Calculated properties

crystal; case; theory; remark; base-10 logarithm of the oxidized-TiN-to-SiO2 uptake rate ratio at 150 °C; base-10 logarithm of the oxidized-TiN-to-SiO2 uptake rate ratio at 250 °C
TiN(111) bearing a full monolayer of O on the next N sites, one third of them capped with H, vs. amorphous SiO2 at 4.1 OH/nm²; "initial uptake of tricarbonyl(trimethylenemethane)ruthenium after the inhibitor butylphosphonic acid (100 Pa; a full layer wherever it stays), precursor at 10 Pa"; transition-state theory on optB88-vdW//r²SCAN+rVV10 (no better than guessing on published processes); "r2SCAN+rVV10 missed its lab check on sticking probabilities; first steps on ideal surfaces, not a film's selectivity; one patch of a glass that a learned potential made; the reference surface relaxed to a lower form; the slab has a lower form; this approach missed its lab check on selectivity; uptake on SiO2 may be too high; uptake on oxidised TiN is rough"; 4.0; 3.3